Calculations on Zn on Si's site next to Zn on Si's site in diamond cubic Si in Fd-3m (in its lowest form at each charge) with HSE06 yield a change in formation energy at a hydrostatic volume change of -1.5% (charge -2, Fermi level at the valence band top) of 65 meV, a change in formation energy at a hydrostatic volume change of +1.5% (charge -2, Fermi level at the valence band top) of -72 meV, a change in formation energy at -2% biaxial strain in the (001) plane in the most favourable orientation (charge -2, Fermi level at the valence band top) of -138 meV, a change in formation energy at +2% biaxial strain in the (001) plane in the most favourable orientation (charge -2, Fermi level at the valence band top) of -497 meV, a change in formation energy at -1% strain under uniaxial stress along [110] in the most favourable orientation (charge -2, Fermi level at the valence band top) of -180 meV and a change in formation energy at +1% strain under uniaxial stress along [110] in the most favourable orientation (charge -2, Fermi level at the valence band top) of -154 meV. With PBEsol, we obtain for Pd on the Zr site (Pd(Zr)) in cubic zirconium mononitride (remark: a doubtful electronic state; not checked against measurements) a change in formation energy at a hydrostatic volume change of -1.5% of 57 meV, a change in formation energy at a hydrostatic volume change of +1.5% of -61 meV, a change in formation energy at +2% biaxial strain in the (001) plane in the most favourable orientation of -231 meV, a change in formation energy at -1% strain under uniaxial stress along [100] in the most favourable orientation of -4 meV and a change in formation energy at +1% strain under uniaxial stress along [100] in the most favourable orientation of -54 meV. Calculations on the Al-Al pair (Al(Si)–Al(Si)) in sinoite (disilicon dinitride oxide) (lowest-energy configuration for each charge state) with HSE06 (remark: the supercell may bias an open shell's anisotropy; not checked against measurements) yield a change in formation energy at a hydrostatic volume change of -1.5% (charge 0) of 166 meV, a change in formation energy at a hydrostatic volume change of +1.5% (charge 0) of -184 meV, a change in formation energy at -2% biaxial strain in the (001) plane (charge 0) of 277 meV, a change in formation energy at +2% biaxial strain in the (001) plane (charge 0) of -429 meV, a change in formation energy at -1% strain under uniaxial stress along [100] (charge 0) of 90 meV and a change in formation energy at +1% strain under uniaxial stress along [100] (charge 0) of -106 meV. Calculations on the Mg-Ti pair (Mg(Hf)–Ti(Hf)) in m-hafnia (lowest-energy configuration for each charge state) with HSE06 (remark: not checked against measurements) yield a change in formation energy at a hydrostatic volume change of -1.5% (charge -2, Fermi level at the valence band top) of -42 meV, a change in formation energy at a hydrostatic volume change of +1.5% (charge -2, Fermi level at the valence band top) of 64 meV, a change in formation energy at -2% biaxial strain in the (001) plane (charge -2, Fermi level at the valence band top) of -82 meV, a change in formation energy at +2% biaxial strain in the (001) plane (charge -2, Fermi level at the valence band top) of 64 meV, a change in formation energy at -1% strain under uniaxial stress along [100] (charge -2, Fermi level at the valence band top) of 58 meV and a change in formation energy at +1% strain under uniaxial stress along [100] (charge -2, Fermi level at the valence band top) of -55 meV. With HSE06, we obtain for the P-N pair (P(Si)–N(i)) in 4H-silicon carbide (lowest-energy configuration for each charge state) (remark: the pair may not be bound; not checked against measurements) a change in formation energy at a hydrostatic volume change of -1.5% (charge +2, Fermi level at the valence band top) of 180 meV, a change in formation energy at a hydrostatic volume change of +1.5% (charge +2, Fermi level at the valence band top) of -172 meV, a change in formation energy at -2% biaxial strain in the (001) plane (charge +2, Fermi level at the valence band top) of 599 meV, a change in formation energy at +2% biaxial strain in the (001) plane (charge +2, Fermi level at the valence band top) of -310 meV, a change in formation energy at -1% strain under uniaxial stress along [100] in the most favourable orientation (charge +2, Fermi level at the valence band top) of 133 meV and a change in formation energy at +1% strain under uniaxial stress along [100] in the most favourable orientation (charge +2, Fermi level at the valence band top) of -110 meV. Calculations on In on Cd's site in zinc-blende CdTe in F-43m (in its lowest form at each charge) with HSE06 (remark: not checked against measurements) yield a change in formation energy at a hydrostatic volume change of -1.5% (charge +1, Fermi level at the valence band top) of 25 meV, a change in formation energy at a hydrostatic volume change of +1.5% (charge +1, Fermi level at the valence band top) of -24 meV, a change in formation energy at -2% biaxial strain in the (001) plane (charge +1, Fermi level at the valence band top) of 79 meV, a change in formation energy at +2% biaxial strain in the (001) plane (charge +1, Fermi level at the valence band top) of 70 meV, a change in formation energy at -1% strain under uniaxial stress along [110] (charge +1, Fermi level at the valence band top) of 45 meV and a change in formation energy at +1% strain under uniaxial stress along [110] (charge +1, Fermi level at the valence band top) of 18 meV. Calculations on the Ga-N pair (Ga(Al)–N(i)) in aluminum nitride (lowest-energy configuration for each charge state) with HSE06 (remark: not checked against measurements) yield a change in formation energy at a hydrostatic volume change of -1.5% (charge +3, Fermi level at the valence band top) of 333 meV, a change in formation energy at a hydrostatic volume change of +1.5% (charge +3, Fermi level at the valence band top) of -327 meV, a change in formation energy at -2% biaxial strain in the (001) plane (charge +3, Fermi level at the valence band top) of 158 meV, a change in formation energy at +2% biaxial strain in the (001) plane (charge +3, Fermi level at the valence band top) of -201 meV, a change in formation energy at -1% strain under uniaxial stress along [100] in the most favourable orientation (charge +3, Fermi level at the valence band top) of 9 meV and a change in formation energy at +1% strain under uniaxial stress along [100] in the most favourable orientation (charge +3, Fermi level at the valence band top) of -35 meV. Calculations on Al on Si's site next to interstitial Li in alpha-quartz SiO2 in P3221 (in its lowest form at each charge) with HSE06 (remark: not checked against measurements) yield a change in formation energy at a hydrostatic volume change of -1.5% (charge 0) of 49 meV, a change in formation energy at a hydrostatic volume change of +1.5% (charge 0) of -47 meV, a change in formation energy at -2% biaxial strain in the (001) plane (charge 0) of 151 meV, a change in formation energy at +2% biaxial strain in the (001) plane (charge 0) of -143 meV, a change in formation energy at -1% strain under uniaxial stress along [100] in the most favourable orientation (charge 0) of 16 meV and a change in formation energy at +1% strain under uniaxial stress along [100] in the most favourable orientation (charge 0) of -45 meV. Calculations on Ga on Zn's site next to N on O's site in wurtzite ZnO in P63mc (in its lowest form at each charge) with HSE06 (remark: not checked against measurements) yield a change in formation energy at a hydrostatic volume change of -1.5% (charge 0) of -6 meV, a change in formation energy at a hydrostatic volume change of +1.5% (charge 0) of 6 meV, a change in formation energy at -2% biaxial strain in the (001) plane (charge 0) of -6 meV, a change in formation energy at +2% biaxial strain in the (001) plane (charge 0) of 18 meV, a change in formation energy at -1% strain under uniaxial stress along [100] in the most favourable orientation (charge 0) of -2 meV and a change in formation energy at +1% strain under uniaxial stress along [100] in the most favourable orientation (charge 0) of 2 meV. Calculations on the Al-H pair (Al(Zn)–H(i)) in sphalerite (zinc sulphide) (lowest-energy configuration for each charge state) with HSE06 (remark: the pair may not be bound; not checked against measurements) yield a change in formation energy at a hydrostatic volume change of -1.5% (charge +2, Fermi level at the valence band top) of 132 meV, a change in formation energy at a hydrostatic volume change of +1.5% (charge +2, Fermi level at the valence band top) of -130 meV, a change in formation energy at +2% biaxial strain in the (001) plane in the most favourable orientation (charge +2, Fermi level at the valence band top) of 11 meV, a change in formation energy at -1% strain under uniaxial stress along [110] in the most favourable orientation (charge +2, Fermi level at the valence band top) of 110 meV and a change in formation energy at +1% strain under uniaxial stress along [110] in the most favourable orientation (charge +2, Fermi level at the valence band top) of -10 meV. Calculations on the W-Y pair (W(Hf)–Y(Zr)) in HZO in Pc, #7 (ordered alloy, ground-state structure in each charge state) with HSE06 (remark: not checked against measurements) yield a change in formation energy at a hydrostatic volume change of -1.5% (charge +1, Fermi level at the valence band top) of 47 meV, a change in formation energy at a hydrostatic volume change of +1.5% (charge +1, Fermi level at the valence band top) of -73 meV, a change in formation energy at -2% biaxial strain in the (001) plane (charge +1, Fermi level at the valence band top) of 79 meV, a change in formation energy at -1% strain under uniaxial stress along [100] (charge +1, Fermi level at the valence band top) of 51 meV and a change in formation energy at +1% strain under uniaxial stress along [100] (charge +1, Fermi level at the valence band top) of -64 meV. Calculations on the N-Sn pair (N(O)–Sn(Ga)) in beta-gallium(III) oxide in C2/m, #12 (lowest-energy configuration for each charge state) with HSE06 (remark: not checked against measurements) yield a change in formation energy at a hydrostatic volume change of -1.5% (charge 0) of 153 meV, a change in formation energy at a hydrostatic volume change of +1.5% (charge 0) of -147 meV, a change in formation energy at -2% biaxial strain in the (001) plane (charge 0) of 313 meV, a change in formation energy at +2% biaxial strain in the (001) plane (charge 0) of -291 meV, a change in formation energy at -1% strain under uniaxial stress along [100] (charge 0) of 41 meV and a change in formation energy at +1% strain under uniaxial stress along [100] (charge 0) of -39 meV. With HSE06, we obtain for La on Al's site next to Si on Al's site in alpha-Al2O3 in R-3c (in its lowest form at each charge) (remark: not checked against measurements) a change in formation energy at a hydrostatic volume change of -1.5% (charge +1, Fermi level at the valence band top) of 359 meV, a change in formation energy at a hydrostatic volume change of +1.5% (charge +1, Fermi level at the valence band top) of -350 meV, a change in formation energy at -2% biaxial strain in the (001) plane (charge +1, Fermi level at the valence band top) of 1120 meV, a change in formation energy at +2% biaxial strain in the (001) plane (charge +1, Fermi level at the valence band top) of -818 meV, a change in formation energy at -1% strain under uniaxial stress along [100] in the most favourable orientation (charge +1, Fermi level at the valence band top) of 190 meV and a change in formation energy at +1% strain under uniaxial stress along [100] in the most favourable orientation (charge +1, Fermi level at the valence band top) of -149 meV. Calculations on the F-Ti pair (F(O)–Ti(Hf)) in hafnium orthosilicate in I4_1/amd, #141 (lowest-energy configuration for each charge state) with HSE06 (remark: the supercell may bias an open shell's anisotropy; not checked against measurements) yield a change in formation energy at a hydrostatic volume change of -1.5% (charge -1, Fermi level at the valence band top) of 124 meV, a change in formation energy at a hydrostatic volume change of +1.5% (charge -1, Fermi level at the valence band top) of -139 meV, a change in formation energy at -2% biaxial strain in the (001) plane (charge -1, Fermi level at the valence band top) of 211 meV, a change in formation energy at +2% biaxial strain in the (001) plane (charge -1, Fermi level at the valence band top) of -297 meV, a change in formation energy at -1% strain under uniaxial stress along [100] in the most favourable orientation (charge -1, Fermi level at the valence band top) of 21 meV and a change in formation energy at +1% strain under uniaxial stress along [100] in the most favourable orientation (charge -1, Fermi level at the valence band top) of -101 meV. With HSE06, we obtain for the Ti-F pair (Ti(Zr)–F(i)) in monoclinic zirconium dioxide in P2_1/c, #14 (lowest-energy configuration for each charge state) (remark: not checked against measurements) a change in formation energy at a hydrostatic volume change of -1.5% (charge -1, Fermi level at the valence band top) of -54 meV, a change in formation energy at a hydrostatic volume change of +1.5% (charge -1, Fermi level at the valence band top) of 67 meV, a change in formation energy at -2% biaxial strain in the (001) plane (charge -1, Fermi level at the valence band top) of -103 meV, a change in formation energy at +2% biaxial strain in the (001) plane (charge -1, Fermi level at the valence band top) of 101 meV, a change in formation energy at -1% strain under uniaxial stress along [100] (charge -1, Fermi level at the valence band top) of -43 meV and a change in formation energy at +1% strain under uniaxial stress along [100] (charge -1, Fermi level at the valence band top) of 45 meV.